Computed values

| Compound | Space group | System | Method | Remark | Result |
|---|---|---|---|---|---|
| Br2* → 2 Br* on Si-terminated tetragonal MoSi2(112) | - | - | rev-vdW-DF2 | this method missed its lab check; the path may rise further; only an estimate, as no saddle converged | forward activation barrier from the adsorbed reactant 0.02 eV; apparent activation energy relative to the gas-phase reactant -1.42 eV |
| (30-32)[1-210] STGB in hcp Ti | - | - | r2SCAN | not checked against measurements; r2SCAN puts another bulk phase lower; may depend on the cell's size | work of separation 3.50 J m⁻² |
| substitutional F on the O site in the TiN(001)/m-HfO2(010)/TiN(001) metal–insulator–metal stack | - | in m-HfO2, 4.4 Å from the outermost atomic plane of the electrode at interface 1, coordinated by 3 Hf, 9.4×10¹³ cm⁻² | r2SCAN | one site in one model; includes another atom's leaving its site | Bader charge transfer from defect to electrode, in electrons gained by the electrode 0.52; net atomic charge of F from Bader analysis -0.81 e; shortest bond distance from the F atom, to a neighboring Hf 2.18 Å |
| subsurface C interstitial at the Si-terminated C54 TiSi2(111) surface | - | axes a < b < c, 1.5 C atoms/nm², most stable site 2.15 to 4.3 Å deep | BEEF-vdW on rescaled rev-vdW-DF2 geometries | the same calculation in rev-vdW-DF2 missed its lab check on pure metals; the clean surface is partly reconstructed; reference state: a host atom moved far off its site | energy relative to the C adatom 1.43 eV |
| a-Al2O3 on a-In3GaZn2O8 | - | O atom (bonded to 1 Zn at 1.95 Å and 2 In at 2.02 to 2.08 Å; 1.0 Å into the amorphous In3GaZn2O8 from the interface) in a stack | PBEsol ΔSCF on HSE06 geometries | atoms' shifts narrowly missed their lab check; one small model of the interface | O 1s binding energy shift relative to the average inside the amorphous In3GaZn2O8 -0.36 eV; initial-state contribution to the O 1s core-level shift relative to the mean line inside the amorphous In3GaZn2O8 -0.44 eV; final-state term of ΔE_B(O 1s) relative to the mean line inside the a-In3GaZn2O8 0.08 eV |
| ZrCp(NMe2)3 adsorbed on bare InP(110) | - | non-dissociative adsorption, θ = 0.68 nm⁻² | r2SCAN+rVV10 | - | E_def(surface) 0.23 eV; adsorbate deformation energy 1.05 eV; interaction energy between the deformed adsorbate and the deformed surface -2.79 eV; nonlocal dispersion contribution to the adsorption energy -0.77 eV |
| R-type BN homobilayer with Ab Bc stacking | - | under 0.5 GPa of vertical compressive stress, atomic planes lettered upward, capitals mark anions | LDA | not checked against measurements | van der Waals gap (distance between facing atomic planes) 3.173 Å; potential step ΔV (upper minus lower vacuum) 170.6 mV; interlayer shear mode frequency in the rigid-layer approximation 40.2 cm^-1; interlayer breathing mode frequency in the rigid-layer approximation 91.1 cm^-1; ΔV (electrostatic potential averaged over atomic sites, top layer − bottom layer) 165.8 mV |
| In-Zn-O in the amorphous phase (In:Zn at. ratio 2:1) | - | O atom (bonded to 2 In and 2 Zn; to 2 In and 1 Zn without the defect; 3.77 Å from the defect) at interstitial H (charge +1; as a hydroxyl; nearest metals Zn at 2.7 Å, In at 2.7 Å, In at 2.9 Å, Zn at 3.0 Å and In at 3.2 Å) | r2SCAN | such values missed their lab check; a learned potential made the glass | ¹⁷O NMR quadrupolar coupling parameter C_Q -1.87 MHz; EFG asymmetry parameter η 0.21 |
| R3m-structured InGaZnO4 with 7.7×10²⁰ Hf atoms per cubic centimeter in place of 6.25% of its Zn atoms | - | host crystal with unmixed Ga and Zn layers at its undoped r2SCAN lattice constants, regularly spaced neutral dopants, without spin-orbit effects | LAK on r2SCAN geometries | not checked against measurements | ε_F − ε_c for the undoped host with a jellium background at matched electron concentration 1.390 eV |
| aqueous [Ge(C6H6O7)(OH)2(H2O)] complex | - | trigonal bipyramidal, singlet, ligand bound by 1 alcohol O and 1 carboxyl O, protonated at carboxyl O ×2; ligand, in any protonation state: citrate | B3LYP-D4/C-PCM with no outer waters | - | bond length from Ge to the ligand's alcohol O 1.801 Å; Ge–O(carboxyl) distance 1.905 Å; Ge–OH bond length 1.775 Å; germanium–water bond length 2.083 Å |
| LaPt | Cmcm | geometry optimized at the r²SCAN level, axis convention a < c < b | PBEsol + Boltzmann transport with a constant mean free path | the same calculation in r2SCAN missed its lab check | apparent carrier density 1/(e·abs(⟨R_H⟩)) at 295 K 8.23 ×10²² cm⁻³; μ_H/λ at 295 K (mean free path λ in nm) 0.667 cm2/V·s |
| dried a-SiO2 with strained, exposed Si atoms and 1.4 free OH groups per nm² | - | surface O atom (bonded to Si, and to Xe of the adsorbate; 0.8 Å below the adsorbate-free surface's top heavy atom) beside reacted XeF2 (split into FXe (on O) and F (on Si)), adsorbate coverage of 0.69 per nm² | PBEsol ΔSCF on r2SCAN+rVV10 geometries | its lab check passed, but had no case like this; one small patch, and a learned potential made the glass; the surface is metastable, as it has a lower form; other products may be lower | oxygen 1s ionisation energy referred to the adsorbate-free surface's vacuum level after calibration against a single measured line 537.53 eV; oxygen 1s core-electron binding energy shift (ΔCEBE) from the same level in the substrate -0.65 eV |
| Si(111) with one H bonded to every outermost Si atom | - | etch step H2O2(g) → H2O (near the surface, with no covalent bond to it) + O (on its neighbour Si and the site's own Si), with the surface's Si-Si (the named bond) parted (the first reaction of H2O2 near the Si-Si back bond of (*Si)3SiF), in-plane supercell area: 1.15 nm2 | rev-vdW-DF2//r2SCAN+rVV10 | not checked against measurements | pre-reaction adsorption energy, negative for a bound state -0.25 eV; reaction energy from the separated reactants to the product -4.57 eV |
| amorphous HfO2 between Ti3AlC(001) electrodes | - | O atom (bonded to 3 Hf at 1.98 to 2.27 Å; 4.3 Å into the amorphous HfO2 from the electrode's outer plane) in a stack | r2SCAN ΔSCF | atoms' shifts narrowly missed their lab check; one small model of the interface; the stack's own moments are left out; the shift's zero is unsure by a few tenths of an eV | O 1s core-level shift with respect to the mean binding energy in a-HfO2 3–5.5 Å from the metal -0.33 eV |
| dissociative electron capture by gaseous Te(NCO)2 to form the Te(NCO)⁻ anion and neutral NCO | - | - | r2SCAN-D4//ωB97X-D3(BJ) | not checked against measurements | thermodynamic threshold (T = 0 K) 0.06 eV |
| the gas-phase reaction Ti(OtBu)4 + H2S → Ti(OtBu)3(SH) + tBuOH | - | - | ωB97M(2)//PBE0-D3(BJ) | not checked against measurements | ΔH_298K for the reaction 34.5 kJ/mol |